[r2SCAN+rVV10] otherwise bare Si(001)-(2×1) with one P atom immediately beneath the site, reaction Cl* + H* → HCl(g) (recombinative desorption) at neighbouring atoms of two dimers in one row (Si-Cl and Si-H), 2.36 nm² cell (remark: not checked against measurements): reaction energy (to the separated products) = 2.93 eV
[r2SCAN+rVV10] WS2/MoS2/WS2 van der Waals heterostructure with the stacking sequence AbA/BcB/AbA, sites lettered from the bottom, anions in capitals, strained to a common lattice (remark: not checked against measurements): calculated band gap = 1.1 eV
[ωB97M-V//ωB97X-D3(BJ)] the gas-phase dissociative ionization e⁻ + VCl2 → VCl + Cl⁺ + 2 e⁻ (remark: not checked against measurements): thermochemical threshold energy at 0 K = 17.72 eV
[ωB97M-V/SMD//B3LYP-D4] the aqueous cleavage of the Si-O bond of Si(OH)2F-OSi(OH)3 (a cluster model of SiO2) by HCl, 3 further explicit waters, etchant at 1 mol/L, its parts already together, associative path (remark: this method missed its lab check): Gibbs energy barrier at 25 °C (largest rise from the reactants or any minimum reached first) = 80.3 kJ/mol, log10 of the Eyring rate per bond in s⁻¹ (25 °C, 1 mol/L of preassociated etchant) = -1.3
[r2SCAN molecular dynamics] SiO2, recoiling O atom, α-quartz structure, bonded to 2 Si, 180-atom cell at 0 K, kicked along [0.45 0.55 -1 -0.62], 48° from pointing at a bonded neighbour, on a line that passes 0.6 Å from the O atom 4.5 Å ahead (remark: this method missed its lab check in oxides): threshold displacement energy (for any lasting damage) = 21.6 eV, threshold displacement energy (for a Frenkel pair, not necessarily of the struck atom) = 21.6 eV
[DD-PBE0 on HSE06 geometries] baddeleyite (ZrO2), Si_Zr, charge +1, spin 1/2, about C1 symmetry, nucleus: Si with 4 O at 1.62 to 1.70 Å, part of the defect, 3.35 Å from the atom with the most spin (remark: the isotropic part lacks core polarization): isotropic ²⁹Si hyperfine coupling a = 0.92 MHz, axial ²⁹Si hyperfine coupling b (A∥ = a + 2b) = -0.39 MHz
[r2SCAN meta-GGA] vacant O site in a stack of non-crystalline HfO2 between TiN(001) contacts with 5.2×10¹⁴ more O atoms per cm², 8.0 Å from the electrode's outer plane at interface 2, in the amorphous HfO2, at a site bonded to 4 Hf, 8.6×10¹³ per cm² (remark: one site in one model; only metastable here): charge state at the electrode's Fermi level = 2 e, number of Bader electrons that the electrode gains from the defect = 0.68, shortest distance across the vacancy, Hf-Hf = 3.43 Å
[ωB97M-V//ωB97X-D3(BJ)] the gas-phase dissociative electron attachment e⁻ + As(SH) → As⁻ + SH (remark: not checked against measurements): thermochemical threshold energy at 0 K = 1.71 eV
[r2SCAN+rVV10] H2O adsorbed on Ge(100)-(2×1), with one OH and one H on each dimer, and every OH on the same side of the row, coverage 0.78 per nm², intact: shortest hydrogen bond (O-H···O, from the adsorbate's H to the acceptor) = 1.78 Å, largest change in O-H bond length on adsorption = 0.020 Å
[scalar-relativistic CCSD(T)] Al + Pb system (two neutral atoms in free space), lowest electronic state found, relative to the separate atoms (remark: not checked against measurements; lacks spin-orbit coupling, which matters here): interaction energy (1 Å apart) = 136.4 eV, interaction energy (1.1 Å apart) = 87.92 eV, interaction energy (1.2 Å apart) = 57.82 eV, interaction energy (1.3 Å apart) = 38.59 eV, interaction energy (1.4 Å apart) = 25.95 eV, interaction energy (1.5 Å apart) = 17.40 eV
[transition-state theory on rev-vdW-DF2//r2SCAN+rVV10] clean Cu(111) surface, reaction [C8H20NSi]* + HfCl4 → Cl* + [C8H20NSi]HfCl3* at a full inhibitor layer of butyl(dimethylamino)dimethylsilane (bound by SiMe2(nBu)(NMe2) → SiC8H20N* + ½ H2; 1.3 per nm²), 1.48 nm² cell, gas at 10 Pa (remark: not checked against measurements; the product can fall back, so it assumes a further step that takes 1 s; with estimated vibrations): log10 of the net rate per site in s⁻¹, ignoring competing reactions (150 °C) = -17.8, log10 of the net rate per site in s⁻¹, ignoring competing reactions (250 °C) = -16.7, log10 of the net rate per site in s⁻¹, ignoring competing reactions (350 °C) = -16.0
[RPBE//r2SCAN+rVV10] 2×1 reconstruction of the clean Si(001) surface, reaction NH3(g) → NH2* + H* (dissociative adsorption; NH2 goes to the Si atom and H to the Ge atom) at neighbouring atoms of two dimers in one row (bare Si and bare Ge), 2.36 nm² cell (remark: r2SCAN+rVV10 missed its lab check on barriers; a state with two lone dangling bonds may have a lower, spin-polarized form): transition-state energy (relative to the separated reactants) = 0.05 eV, reverse barrier = 0.94 eV